Simulation summary

atomic N adsorbed on hydroxylated rutile SnO2(110), with 4.7 terminal OH and 4.7 bridging OH per nm², coverage 0.78 per nm², reacted: NO (with O from the surface, on Sn) / rev-vdW-DF2//r2SCAN+rVV10 (remark: not checked against measurements; depends on the slab's thickness; other products may be lower) / ΔE_ads, reactive, from the gas phase (exothermic < 0) -2.06 eV
AlN (P6₃mc), 1/3[11̄00](0001) slip, glide-set plane, p-type with a carrier density of 2×10²⁰ cm^-3 / LDA on r2SCAN geometries (remark: not checked against measurements) / unstable SFE with out-of-plane relaxation only 2390 mJ/m² / generalised stacking fault energy at complete slip, with relaxation restricted to the normal direction 197 mJ/m²
RuCpEt(CO)2 adsorbed on W(110), with half a layer of O in threefold hollows (2×1), coverage 0.88 × 10¹⁴ cm⁻², molecular state / r2SCAN+rVV10 (remark: not checked against measurements) / ΔE_ads (negative means binding) -1.55 eV
a-In–Ga–Zn–O with cation ratio In:Ga:Zn = 4:2:3, O atom (bonded to 4 In; 2.40 Å from the defect) at an O vacancy holding one H (charge +1; as H on metal; the missing O was bonded to 3 In; nearest metals In at 2.0 Å, In at 2.5 Å, Zn at 2.8 Å, In at 2.9 Å and In at 3.3 Å) / HSE06 on r2SCAN geometries (remark: such values missed their lab check; a learned potential made the glass) / ¹⁷O quadrupole coupling constant (C_Q) 2.92 MHz